With GGA-PBEsol, we obtain for cubic manganese disilicide in Fm-3m a net magnetic moment of 0.5 μB/atom.
With GGA-PBEsol, we obtain for trigonal PtCu5Al4 in P3m1 (-2.4% biaxial strain in the (0001) plane) a density of states within about 0.2 eV of the Fermi level of 0.298 states/eV per atom, an energy relative to the unstrained cell of 14.07 meV/atom and a mean in-plane stress, positive in tension of -7.382 GPa.
Calculations on ZnSn2Se3 in I4/mmm with r²SCAN yield a volume of 26 Å³/atom.
Calculations on WNi2Si3 in Pmc21 (+0.75% biaxial strain in the (100) plane) with PET-OMAD-S (machine-learned potential) yield an energy relative to the unstrained cell of 0.870 meV/atom and a mean in-plane stress, positive in tension of 1.399 GPa.
With GGA-PBEsol, we obtain for trigonal Ba3SrZn3H14 in P31m a volume of 13 Å³/atom.
Calculations on tetragonal Y2Zn2In in P4/mbm with PET-OMAD-S (machine-learned potential) yield a volume of 22 Å³/atom.
With HSE, we obtain for tetragonal Sr2ZrO2Se2 in I4/mmm a calculated band gap of 2.9 eV.
Calculations on hexagonal LiAgC2 in P-6m2 (-3% biaxial strain in the (0001) plane) with GGA-PBEsol yield a hole mass (harmonic mean over directions) of 1.211 m_e, an energy relative to the unstrained cell of 7.624 meV/atom and a mean in-plane stress, positive in tension of -2.024 GPa.
With HSE06+D3, we obtain for β-gallium(II) sulfide in P63/mmc (+2.25% shear strain between [11-20] and [1-100]) a mean electron effective mass of 0.48 m_e.
With evGW0@PBEsol, we obtain for InAl3P4 in Amm2 (+2% biaxial strain in the (100) plane, other dimensions held) a calculated band gap of 2.0 eV.
With GGA-PBEsol, we obtain for VPdS2 in P-6m2 (remark: without LO-TO splitting) a highest zone-center phonon frequency of 541 cm-1.
Calculations on orthorhombic Cr2OSBr2 in Pmmn (at 1.5 GPa) with DFT-LDA yield a largest spin moment on one atom of 3.254 μB.